{"compound": "ZnAlON(012) surface", "space_group": "Pmc21, #26", "method": "r²SCAN", "remark": "may be polar", "surface energy [J m⁻²]": 1.91}
{"compound": "Er2Ni2Au", "space_group": "Cmmm", "system": "(010) surface, no spin", "method": "r²SCAN", "surface energy [J m⁻²]": 1.30}